Computed values

PBEsol predicts that AlSc2YN4 in C2/m ((010) biaxial strain, ε_∥ = +2%, ε_⊥ = 0) has a harmonic mean of the directional hole effective masses of 0.396 m_e, an elastic strain energy of 12.77 meV/atom and a mean in-plane normal stress in the tension-positive convention of 8.831 GPa.

HSE06 predicts that D8m W5Si3 ((110) biaxial strain, ε_∥ = +1.6%, ε_⊥ = 0) has a density of states within about 0.4 eV of the Fermi energy of 0.465 states/eV per atom, an elastic strain energy of 14.87 meV/atom and a mean in-plane normal stress in the tension-positive convention of 9.991 GPa.

HSE06 predicts that MgTiCl6 in P3 has a formation energy of -1.71 eV atom⁻¹.

ωB97X gives Sr2Ca2Bi2Se in I4/mmm an absorption edge at α = 10 μm⁻¹ of 4.648 eV, a reflectivity R(λ = 589 nm) of 17.21 %, a n(589 nm) of 2.418, an extinction coefficient at 589 nm of 0.000, a n(193 nm) of 2.992 and an extinction coefficient at 193 nm of 2.050.